Computed values

crystal, space group, theory, remark, formation energy [eV per atom]
ordered Zr0.5Hf0.5N, #187, DFT (r2SCAN), doubtful: it includes the strain energy of another functional's geometry, -1.9